First-principles data

With r2SCAN with HSE06's shift, we obtain for indium-arsenic-selenium glass (12 at.% In, 28 at.% As and 60 at.% Se) (remark: a learned potential made the glass; this method failed a lab check: Tauc gap, between like materials) a calculated Tauc optical gap of 1.39 eV.

With r2SCAN, we obtain for Si₂₄.₇Al₁₇.₂O₂₃.₈N₃₄.₃ glass (remark: a learned potential made the glass) a zero-frequency dielectric constant of 8.56.

Calculations on glassy cobalt-silicon-boron (62 at.% Co, 10 at.% Si and 28 at.% B) with r2SCAN (remark: a learned potential made the glass) yield a mass density ρm of 7.628 g/cm³, a mean coordination number ⟨r⟩ of 11.7, a bond length averaged over all bonds of 2.346 Å and a formation energy of -0.0798 eV/atom.

Calculations on amorphous Hf41Al28La20Nb11 oxide with r2SCAN+rVV10 (remark: a learned potential made the glass) yield a mass density ρm of 6.660 g/cm³, a modulus of elasticity in tension of 114 GPa, an average cation coordination number of 5.96, a bond length averaged over all bonds of 2.133 Å and a formation energy of -3.51 eV/atom.

Calculations on Si₂₈.₄Ca₁₀.₉B₂.₅O₃₂N₂₆.₂ glass with r2SCAN+rVV10 (remark: a learned potential made the glass) yield a bond length averaged over all bonds of 1.942 Å and a formation energy of -2.18 eV/atom.

Calculations on Al₂₉.₅Hf₁₂.₆O₃₄.₇N₂₃.₂ glass with r2SCAN+rVV10 (remark: a learned potential made the glass) yield a mass density ρm of 5.534 g/cm³, a modulus of elasticity in tension of 163 GPa, an average cation coordination number of 4.64, a bond length averaged over all bonds of 1.944 Å and a formation energy of -2.53 eV/atom.

With r2SCAN+D3, we obtain for germanium-arsenic-selenium glass (11.5 at.% Ge, 34 at.% As and 54.5 at.% Se) (remark: a learned potential made the glass) a calculated gap without tail states of 1.71 eV.

With r2SCAN with HSE06's shift, we obtain for Ti₁₅.₃Hf₁₀.₈La₈.₇O₆₅.₂ glass (remark: a learned potential made the glass) a calculated Tauc optical gap of 4.38 eV and a refractive index (633 nm) of 2.187.